Calculated properties

Rb2Ra2O3 (C2/m) | GGA-PBEsol (remark: doubtful) | total (electronic + ionic) dielectric constant: 18
Rb2BiSbO4 (C2), -3% uniaxial strain along [100] | GGA-PBEsol | total (electronic + ionic) dielectric constant: 11